Computed values

formula; space group; system; theory; result
gaseous Sn(NMe2)2; -; name: bis(dimethylamido)tin; ωB97X-D3(BJ); "r(Sn-N) (center to ligand) 2.032 Å; θ(N–Sn–N) 99 degrees"
monoclinic hafnium dioxide; P21/c; N_{i}–N_{i} center, charge +2, at a 3-fold site of O, C1 symmetry, local vibrational mode: the 4th highest of 4; DFT-r2SCAN; "fractional contribution to the kinetic energy of the mode from one oxygen atom located 1.35 Å from the defect nitrogen 0.31; fraction of the mode's kinetic energy on one of the two N atoms of the defect 0.24; fractional contribution to the mode's kinetic energy from the defect's other nitrogen atom 0.23; fractional contribution to the kinetic energy of the mode from one oxygen atom located 1.31 Å from the defect nitrogen 0.19"